First-principles data

Pb2YSbO6 in C2/m, No. 12 was studied in HSE06, where its shortest O–neighbor distance in the first coordination shell equals 1.970 Å and its longest O bond length in the first coordination shell equals 2.249 Å.

TiSc4O8 in C2/m, No. 12 was studied in r2SCAN, where its shortest O–neighbor distance in the first coordination shell equals 1.977 Å and its longest O bond length in the first coordination shell equals 2.386 Å.

magnesium metavanadate in C2/m, No. 12 was studied in r2SCAN (remark: doubtful: this method may have relaxed the cell to another structure than the given one), where its shortest O–neighbor distance in the first coordination shell equals 1.625 Å and its longest O bond length in the first coordination shell equals 2.316 Å.

paramontroseite vanadium(IV) oxide in Pnma, No. 62 (+3.6% shear deformation between [001] and [100]) was studied in r2SCAN (remark: doubtful: the cell may not be fully relaxed), where its shortest O–neighbor distance in the first coordination shell equals 1.831 Å.

Er2Ba2O5 in C2/m, No. 12 was studied in PBEsol, where its shortest O–neighbor distance in the first coordination shell equals 2.180 Å and its longest O bond length in the first coordination shell equals 3.100 Å.

palladium(II) selenate in C2/c, No. 15 was studied in PBEsol, where its shortest O–neighbor distance in the first coordination shell equals 1.680 Å and its longest O bond length in the first coordination shell equals 1.684 Å.

fergusonite lutetium orthoniobate was studied in HSE06, where its shortest O–neighbor distance in the first coordination shell equals 1.842 Å and its longest O bond length in the first coordination shell equals 1.912 Å.

Within r2SCAN, ZrHfGe2O8 in Cm, No. 8 is found to have a shortest O–neighbor distance in the first coordination shell of 1.859 Å and a longest O bond length in the first coordination shell of 2.190 Å.

Within HSE06, AgSeO3 in P2_1/m, No. 11 is found to have a shortest O–neighbor distance in the first coordination shell of 1.646 Å and a longest O bond length in the first coordination shell of 1.884 Å.

calcium tungsten oxide in P2/c, No. 13 was studied in r2SCAN, where its shortest O–neighbor distance in the first coordination shell equals 1.778 Å and its longest O bond length in the first coordination shell equals 2.384 Å.

Cu3SrBa2O6 in C2/m, No. 12 was studied in r2SCAN, where its shortest O–neighbor distance in the first coordination shell equals 1.969 Å and its longest O bond length in the first coordination shell equals 1.978 Å.

tetragonal tungstic oxide in P4/ncc, No. 130 was studied in r2SCAN (remark: doubtful), where its shortest O–neighbor distance in the first coordination shell equals 1.739 Å.

Within r2SCAN, carbon dioxide in C2, No. 5 is found to have a shortest O–neighbor distance in the first coordination shell of 1.368 Å and a longest O bond length in the first coordination shell of 1.409 Å.

β-YDS was studied in r2SCAN, where its shortest O–neighbor distance in the first coordination shell equals 1.621 Å and its longest O bond length in the first coordination shell equals 1.635 Å.

Within r2SCAN, trilithium tantalate in C2/m, No. 12 is found to have a shortest O–neighbor distance in the first coordination shell of 1.938 Å and a longest O bond length in the first coordination shell of 2.371 Å.

BWO in Aea2, No. 41 (uniaxial strain ∥ [010]: -2.25%) was studied in r2SCAN (remark: doubtful: two programs disagree under PBEsol), where its shortest O–neighbor distance in the first coordination shell equals 1.793 Å.

AlNbO4 in P2/c was studied in r2SCAN, where its shortest O–neighbor distance in the first coordination shell equals 1.880 Å and its longest O bond length in the first coordination shell equals 2.151 Å.

Within r2SCAN, Lu2InSn3O6 in C2/m is found to have a shortest O–neighbor distance in the first coordination shell of 2.199 Å and a longest O bond length in the first coordination shell of 2.295 Å.

Within HSE06, rhombohedral BiFeO3 in R3c (-1% biaxial strain in the (0001) plane) (remark: doubtful: two programs disagree under PBEsol) is found to have a shortest O–neighbor distance in the first coordination shell of 1.937 Å.

Within rVV10, diantimony trioxide in P2_1/c, No. 14 is found to have a shortest O–neighbor distance in the first coordination shell of 2.047 Å and a longest O bond length in the first coordination shell of 2.505 Å.

LaSrO4 in Cm, No. 8 (biaxial ε∥ = +1.5%, (100) plane) was studied in r2SCAN (remark: doubtful: two programs disagree under PBEsol), where its shortest O–neighbor distance in the first coordination shell equals 1.368 Å.

YScGe2O7 in C2 was studied in HSE06, where its shortest O–neighbor distance in the first coordination shell equals 1.742 Å and its longest O bond length in the first coordination shell equals 1.760 Å.

Bi4CaSrO8 in Cm, No. 8 was studied in r²SCAN+D3(BJ), where its shortest O–neighbor distance in the first coordination shell equals 2.006 Å and its longest O bond length in the first coordination shell equals 2.263 Å.